L10 IrV, Mo dopant on a vanadium site, 1 out of 16
functional: r²SCAN+SOC
electronic density of states near the Fermi level (within about 0.4 eV): 0.990 states/eV per atom

PdAu3 (P63/mmc), Co substituting for Pd, 1 in 6
functional: DFT-HSE06
electronic density of states near the Fermi level (within about 0.4 eV): 0.251 states/eV per atom
spin polarization ratio near the Fermi energy: -0.56 %
net spin magnetic moment per cell: 2.099 μ_B
maximum local spin moment: 2.085 μ_B

intermetallic SrAu2AgZn2 (P-3m1), neutral Sr monovacancy, periodic cell with 36 atoms
functional: r²SCAN+D3(BJ)-ATM
remark: doubtful
electronic density of states near the Fermi level (within about 0.4 eV): 0.362 states/eV per atom

SrInP (P4/nmm)
functional: vdW-DF-C09
electronic density of states near the Fermi level (within about 0.2 eV): 0.244 states/eV per atom

CdPb3SeTe3 (Cm), (010)-oriented surface, 4.4 Å thick
functional: DFT (LDA)
electron affinity: 3.44 eV

sodium tantalum vanadium selenide Na2TaVSe4 (P-6m2), (11-20)-oriented surface, 8.6 Å thick
functional: vdW-DF
maximum local spin moment: 2.515 μ_B

intermetallic Ti3Co5Al2 (P4/mmm), (110)-oriented surface, 8.2 Å thick
functional: DFT-r2SCAN
remark: doubtful
electronic density of states near the Fermi level (within about 0.2 eV): 0.515 states/eV per atom
spin polarization ratio near the Fermi energy: 11.72 %
maximum local spin moment: 1.333 μ_B

MnCu2Al Heusler alloy (Fm-3m), (110) surface, 6.2 Å film
functional: DFT-PBEsol
remark: doubtful
spin polarization ratio near the Fermi energy: -27.11 %